DFT results

monoclinic In6Rh7PtSc2 (Pm) was studied in PBEsol, where its atomic volume equals 16 A^3/atom.

rhombohedral CuCo3AlTa (R3m) was studied in PET-OMat-S (machine-learned potential), where its atomic volume equals 12 A^3/atom.

211 MAX phase AlTi2C was studied in rMS-RPBEl, where its atomic volume equals 14 A^3/atom.

hexagonal RuZr6Si2 (P-62m) was studied in BLYP, where its atomic volume equals 21 A^3/atom.

orthorhombic Bi5Ba (Immm) was studied in SevenNet-0 (machine-learned potential) (remark: doubtful: it relaxed to a cell whose proportions differ from the given one's by over 8%), where its atomic volume equals 37 A^3/atom.

orthorhombic Cs2GeCl3Br (Fmm2) was studied in GAM, where its atomic volume equals 37 A^3/atom.

Within PBEsol, hexagonal NiPdFe (P-6m2) is found to have an atomic volume of 12 A^3/atom.

trigonal Ac2SeTeH2 (P-3m1) was studied in PET-OMat-S+D3(BJ) (machine-learned potential), where its atomic volume equals 22 A^3/atom.

Within rev-vdW-DF2, monoclinic Sb4Sc3BiSe6Te6 (Pm) is found to have an atomic volume of 29 A^3/atom.

monoclinic Pb3SSeTe (C2/m) was studied in r²SCAN+rVV10, where its atomic volume equals 30 A^3/atom.

Ga8Sn (I4/mmm) was studied in PET-MAD-S 1.6 (machine-learned potential), where its atomic volume equals 19 A^3/atom.

Mg4NbSbAs6 (Cm) was studied in PET-MAD-S 1.6+D3(BJ) (machine-learned potential), where its atomic volume equals 27 A^3/atom.

Fe3CoNi (P4mm) was studied in PBEsol, where its atomic volume equals 11 A^3/atom.

triclinic Mo4W4SeSTe14 (P1) was studied in r²SCAN+rVV10, where its atomic volume equals 25 A^3/atom.

Nb5VNi2 (P-4m2) was studied in HSE06, where its atomic volume equals 16 A^3/atom.

monoclinic Cd3MgSeTe3 (Pm) was studied in PET-OMAD-S+D3(BJ) (machine-learned potential), where its atomic volume equals 31 A^3/atom.

Within SevenNet-0 (machine-learned potential), AlVO3 (C2/m) is found to have an atomic volume of 10 A^3/atom.

Within PBEsol, orthorhombic BiScZrLa2Sb (Imm2) is found to have an atomic volume of 28 A^3/atom.

Within HSE06, NbVO5 (P-1) is found to have an atomic volume of 13 A^3/atom.

ZrNiBi (F-43m) was studied in vdW-DF3-opt2, where its atomic volume equals 20 A^3/atom.

Within r²SCAN, orthorhombic MgPbBaF6 (Cmcm) is found to have an atomic volume of 14 A^3/atom.

rhombohedral RuV3Te6 (R-3) was studied in HSE06 (remark: not the ground state), where its atomic volume equals 24 A^3/atom.

orthorhombic Zn4MgO5 (Immm) was studied in rigid-ion Morse (force field), where its atomic volume equals 9 A^3/atom.

monoclinic Al3Ir2La2 (C2/m) was studied in HSE06, where its atomic volume equals 21 A^3/atom.